When the (101) surface of PdNi2 (space group I4/mmm) (10.3 Å film) is calculated with GGA-PBE, the mean nearest-neighbour (NN) spacing is 2.462 Å, the film thickness (nucleus to nucleus) is 8.931 Å and the smallest interatomic separation is 2.384 Å.

When CdSe (space group Fm-3m) is calculated with GGA-PBEsol (remark: doubtful), the N(E) within ~0.4 eV of EF is 0.158 states/eV per atom.

When a neutral O vacancy in Ba2ZrTiO6 (space group Fm-3m) (30-atom cell, from the pure elements) is calculated with GGA-PBE, the ΔEf is 5.92 eV.

We ran r²SCAN on the YSc2InN4 (100) surface (space group I4/mmm) (4.6 Å thick film) and found that its calculated smallest valence-to-conduction band gap at the same k-point is 1.497 eV.

We ran GGA-PBE on the (010) surface of Ta2VW3 (space group Cmmm) (6.8 Å film) and found that its N(E) within ~0.2 eV of EF is 0.930 states/eV per atom.

When TaNbN2 (space group Imm2) is calculated with GGA-PBEsol, the heat of formation is -1.38 eV/atom.

When Pt6SiGe3 (space group C2/m) is calculated with RPBE (remark: doubtful: it includes the strain energy of another functional's geometry), the heat of formation is -0.45 eV/atom.

When the iron sesquioxide (0001) surface (space group R-3c) (8.9 Å thick film) is calculated with GGA-PBEsol, the N(E) within ~0.2 eV of EF is 0.834 states/eV per atom, the spin polarization around the Fermi energy is -79.87 % and the largest single-site spin moment (m_max) is 3.615 μ_B.